DFT results

LiTiO₂ in Fd-3m
functional: DFT-r2SCAN
V/N: 9.0 Å3/atom

ZnMnSn₂O₆ in R3
functional: r2SCAN+U
G: 53 GPa
Young's modulus: 144 GPa

double perovskite Sr₂MgUO₆, (10-1) face
functional: DFT-r2SCAN
E_surf: 1.09 J/m^2

TiV₂Mo₃B₄ in Amm2, (120) face
functional: DFT-r2SCAN
E_vac − EF: 4.58 eV

alpha-GeSe in Pnma, temperature: 900, bands: hse06, doping: 20
functional: Boltzmann transport at a constant relaxation time (r2SCAN's bands fitted to HSE06's, with spin-orbit coupling)
constant-relaxation-time thermoelectric power for 10²⁰ electrons/cm³ at 900 K: -301 uV/K
n-type conductivity mass at 900 K and a doping level of 10²⁰ cm⁻³: 0.38 m_0
complexity factor Nv*K* at an electron doping level of 10²⁰ cm⁻³ and T = 900 K: 8.5
(S²σ)_max for electron doping (CRTA, τ = 10 fs, T = 900 K): 101.5 μW/(cm K²)
peak thermoelectric power factor (PF) for electrons along the most favorable axis at 900 K with a constant relaxation time of 10 fs: 159.5 μW/(cm K²)
n-type power factor anisotropy at 900 K (best-axis peak over worst-axis value at the same doping): 2.6

SrAgSF in P4/nmm
functional: DFT-HSE06
heat of formation: -2.17 eV per atom

Ga₄SnO₈ in C2/m
functional: BSE on r2SCAN
O K-edge XLD: 2.83 Mb
BSE core-exciton binding energy of the first O K-edge peak: -2.2 eV

spinel ZnSc₂S₄
functional: DFT-r2SCAN
B0: 82 GPa